According to ωB97M(2) with measured sublimation enthalpies, the reaction Ru(CH3)Cp(CO)2(g) + CH3CH2OH(g) → Ru(s) + CpH(g) + CH3CHO(g) + 2 CO(g) + CH4(g) (remark: the same calculation in ωB97M-V missed its lab check) has a reaction enthalpy ΔH at T = 298 K of 1.50 eV.

According to DFT (r2SCAN), interstitial Cu in amorphous Y₂O₃ (q = +2, average of the lowest-energy sites of the cells) (remark: this method missed its lab check; a learned potential made the glass) has a shortest Cu–X distance (X = any atom) of 1.89 Å.

According to hybrid DFT (HSE06), an interstitial Fe atom in baddeleyite-type hafnia (charge 0, spin 1, about C1 symmetry, nucleus: O with 1 Fe at 2.02 Å and 3 Hf at 2.11 to 2.17 Å, 2.02 Å from the atom with the most spin) has a Np↑ − Np↓ in the atom's PAW sphere of 0.025 electrons.

At the transition-state theory on rev-vdW-DF2//r2SCAN+rVV10 level, the reaction Cl* + H* → HCl(g) (recombinative desorption) at neighbouring atoms of two dimers in one row (Si-Cl and Si-H) on otherwise uncovered Si₀.₂₅Ge₀.₇₅(001)-2×1, commensurate with the silicon lattice at −3.0% strain (surface cell area 2.36 nm²) (remark: r2SCAN+rVV10 missed its lab check on barriers; a state with two lone dangling bonds may have a lower, spin-polarized form; one random arrangement of the alloy; the products lie above the transition state; the saddle may be that of another motion) shows a log10 of the rate coefficient for crossing the barrier, in s⁻¹, at 300 °C of -3.9, a log10 of the rate coefficient for crossing the barrier, in s⁻¹, at 400 °C of -1.2 and a log10 of the rate coefficient for crossing the barrier, in s⁻¹, at 500 °C of 0.9.

At the scalar-relativistic MP2 level, a free pair of neutral iridium and thallium atoms (different orbitals for different spins, lowest state found) (remark: less sure, as one determinant describes the pair poorly; unlike r2SCAN's) shows a difference between the numbers of majority- and minority-spin electrons at 1.8 Å of 0.00 and a difference between the numbers of majority- and minority-spin electrons at 2.2 Å of 0.00.

At the RPBE//r2SCAN+rVV10 level, the reaction O(surface) + 2 HF(g) → 2 F(surface) + H2O(g) on initially clean α-Al₂O₃(0001) slab in which 5.1 oxygen atoms per nm² have each been exchanged for 2 F (surface unit cell of 1.37 nm²) (remark: not checked against measurements) shows a cumulative average reaction energy up to this coverage, starting from zero of -2.27 eV and an avg. reaction energy, initial coverage 2.9 nm⁻², final coverage as stated of -1.85 eV.

According to DFT (r2SCAN), K₃Au₅Tl (space group Imma) (crystal structure from r2SCAN, cell edges a, c, b in order of increasing length) has a ballistic-limit conductance per cross-sectional area, current crossing the (111) plane of 0.210 ×10¹⁵ S/m².

At the transition-state theory on HSE06-D3(BJ)//r2SCAN+rVV10 level, the reaction O-H* + Ru(tmm)(CO)3 → O-Ru(CO)3(tmm·H)* (Ru(tmm)(CO)3 = tricarbonyl(trimethylenemethane)ruthenium) at a full inhibitor layer of butanoic acid (bound by nPrCOOH + OH* → C4H7O2* + H2O; 3.4 per nm²), less one molecule per cell, on amorphous SiO₂ with 4.1 OH per 100 Å² of surface (1.45 nm² slab cell, gas phase at 10 Pa) (remark: not checked against measurements; an unconfirmed saddle; one patch of a glass that a learned potential made; the product can fall back, so it assumes a further step that takes 1 s; the slab has a lower form; with estimated vibrations) shows a log10 of the net rate per site in s⁻¹ at 150 °C, ignoring competing reactions of -7.7, a log10 of the net rate per site in s⁻¹ at 250 °C, ignoring competing reactions of -9.0 and a log10 of the net rate per site in s⁻¹ at 350 °C, ignoring competing reactions of -9.8.